At the PBEsol on HSE06 geometries level, Ru in an interstitial position in silicon (Si) (charge state 0, S = 1, approximately Td symmetry) shows a total net spin on ruthenium atoms of 0.71 electrons and a total net spin on silicon atoms of 1.29 electrons. At the GGA-PBEsol level, the bcc Mo(110) / about 7 Å of melt-quenched MoO2 / bcc W(110) junction (the lowest in energy of 3 small samples, listed from the bottom up, strained by up to 0.3%, close-packed rows parallel) (remark: the same calculation in r2SCAN missed its lab check; a learned potential made the glass; the film has reacted with the leads) shows a rigid work of separation at the weakest rigid cut of 2.39 J/m2, a work of separation with relaxation, at the weakest rigid cut of 1.01 J/m2, a rigid work of adhesion of the bottom Mo/MoO₂ interface of 6.65 J/m2 and a rigid W_sep between the MoO₂ and the upper W of 9.71 J/m2. According to PBE0-D3(BJ)/SMD//B3LYP-D4 with no outer waters, the aqueous conversion of [La(C2H4O7P2)(H2O)5]⁻ (distorted dodecahedral, singlet, ligand bound by 3 phosphoryl O, protonated at alcohol O) to [La(C2H4O7P2)(H2O)4]⁻ (pentagonal bipyramidal, singlet, ligand bound by 3 phosphoryl O, protonated at alcohol O) (balanced by liquid water; ligand, in any protonation state: 1-hydroxyethane-1,1-diphosphonate) (remark: not checked against measurements) has a Gibbs energy change under standard-state conditions at 25 °C of -9.0 kJ mol⁻¹. At the r2SCAN on PBEsol geometries level, randomly distributed substitutional Al on Ta sites in tantalum (Ta) in Im-3m (6.0 defects per 100 lattice sites) shows a rough proportion of the projected density of states (PDOS) at the Fermi energy due to tantalum of 100 % and a rough proportion of the projected density of states (PDOS) at the Fermi energy due to aluminum of 0.0 %. According to r2SCAN with spin–orbit coupling, LaNiIn in P-62m (r2SCAN structure) has a ρ₀λ product along a (constant mean free path approximation) of 23.4 ×10⁻¹⁶ Ω m², a product of bulk resistivity and electron mean free path for current along c, with constant mean free path of 10.9 ×10⁻¹⁶ Ω m² and a ρλ product (constant mean free path, from the direction-averaged conductivity) of 16.9 ×10⁻¹⁶ Ω m². According to r2SCAN+rVV10, SiMe2(NMe2)2 adsorbed on bare Ti(0001) (coverage 0.84 per nm², intact) (remark: the slab's magnetism is unchecked; the slab's magnetism is probably much exaggerated; at best metastable, as a reacted form is lower in r2SCAN+rVV10) has a slab deformation energy of 0.40 eV, a deformation energy of the adsorbate of 0.70 eV, an adsorbate-surface interaction energy E_int at the adsorbed geometry of -2.38 eV and a nonlocal dispersion component of E_ads of -0.71 eV. According to HSE06 (relaxed in HSE06), a substitutional nitrogen impurity (N_O) in an amorphous oxide of In and Zn in the atomic ratio 2:1 (at an O site originally bonded to Zn at 1.87 Å, In at 2.04 Å, Zn at 2.05 Å) (remark: a learned potential made the glass; not checked against measurements, and a related check on crystals missed; one site in one model) has a (1+/0) donor level below the conduction band of 0.28 eV, a (0/1-) acceptor level below the conduction band of 0.12 eV, a (1+/1-) transition level above the valence band of 1.71 eV, a (1+/0) donor level above the valence band of 1.63 eV and a (0/1-) acceptor level above the valence band of 1.79 eV. At the PBEsol + Boltzmann transport level, NbRh in Pmma (remark: the same calculation in r2SCAN missed its lab check; the lattice has imaginary phonons at 295 K in one or more functionals; the mean free path is too short for Boltzmann transport to be reliable) shows an a-axis phonon-limited resistivity at 373 K of 62.4 μΩ·cm, an electron-phonon resistivity at 373 K along [010] of 39.6 μΩ·cm, a ρc(373 K), phonon-limited of 32.0 μΩ·cm and a ρph,avg at 373 K (average over directions) of 41.4 μΩ·cm. According to B2GP-PLYP-D3(BJ)//ωB97X-D3(BJ), the gas-phase dissociation TiCp2Me → TiCp2 + CH3 (remark: not checked against measurements) has a bond dissociation energy (BDE) at 0 K of 2.17 eV. According to harmonic transition-state theory on r2SCAN+rVV10//rev-vdW-DF2, the reaction CH3CO* → CH3* + CO* on Pt(111) (remark: the same calculation in rev-vdW-DF2 missed its lab check on barriers) has a log10 kf(200 °C) in s⁻¹ of -0.7, a log10 kf(300 °C) in s⁻¹ of 1.7, a log10 kf(400 °C) in s⁻¹ of 3.4 and a log₁₀(k_−1/s⁻¹), reverse step, per site with θ = 1 for each reacting adsorbate, T = 300 °C of -4.8. According to LAK on r2SCAN geometries, an O atom (bonded to 4 Zn; 3.73 Å from the defect) at interstitial H (charge -1; as a hydroxyl; nearest metals Zn at 2.5 Å, Zn at 2.5 Å, Zn at 2.5 Å, Zn at 2.6 Å and Zn at 3.1 Å) in amorphous InGaZnO_x (In/Ga/Zn molar ratio 1/1/4) (remark: such values missed their lab check; a learned potential made the glass; metals trap two of the electrons, and in HSE06 such forms are almost never as stable as charge +1) has a ¹⁷O quadrupole coupling constant (C_Q) of 2.27 MHz. At the ωB97M-V//ωB97X-D3(BJ) level, gaseous MnF3 (name: manganese trifluoride) (remark: not checked against measurements) shows an adiabatic ionization energy of 11.92 eV, an EA_v of 2.34 eV, an adiabatic electron affinity EA_ad of 3.49 eV and an anion VDE of 4.76 eV. At the scalar-relativistic r2SCAN level, an isolated neutral He–Y atom pair (for the lowest-energy unrestricted determinant found) shows a net number of unpaired electrons at 0.3 Å of 3, a net number of unpaired electrons at 0.35 Å of 3, a net number of unpaired electrons at 0.4 Å of 3, a net number of unpaired electrons at 0.45 Å of 3, a net number of unpaired electrons at 0.5 Å of 3 and a net number of unpaired electrons at 0.6 Å of 3. At the r²SCAN level, an O atom (bonded to 4 In; 3.65 Å from the defect) at an O vacancy (charge +2; the missing O was bonded to 3 In; nearest metals In at 2.0 Å, In at 2.3 Å, In at 2.7 Å, In at 3.2 Å and In at 3.3 Å) in In-Zn-O in the amorphous phase (In:Zn at. ratio 5:1) (remark: such values missed their lab check; a learned potential made the glass) shows a ¹⁷O quadrupole coupling constant (C_Q) of 2.27 MHz and a quadrupolar asymmetry of 0.78. At the HSE level, interstitial C next to interstitial C in C in Fd-3m (charge +1, spin 1/2, about C2h symmetry, nucleus: C with 4 C at 1.41 to 1.60 Å, 1.98 Å from the atom with the most spin, mean of 2 alike) shows an isotropic HFCC for ¹³C of 33.4 MHz, a b(¹³C) (where A∥ = a + 2b) of 2.62 MHz, an integrated spin magnetization in the atom's Voronoi volume of 0.021 electrons, a l = 0 projected spin population in the atom's PAW sphere of 0.005 electrons and an atomic p spin population ρp (PAW sphere) of 0.010 electrons. At the r2SCAN+rVV10 level, a freestanding (001)-oriented tetragonal HfO₂ (P42/nmc) thin film with a thickness of 6 cation layers (Miller indices referred to a 3.6 × 3.6 × 5.2 Å cell, 1 H₂O adsorbed per 25 Å² surface cell on each side) (remark: not checked against measurements; the film left that phase as it relaxed, and what it became depends on the search) shows a slab energy in excess of the bulk crystal and free H₂O at 0 K, divided by the total area of both surfaces of 0.280 J/m2 and a relative energy ΔE taking the bulk m-phase (P21/c) and isolated H₂O at 0 K as zero of 201.8 meV per cation.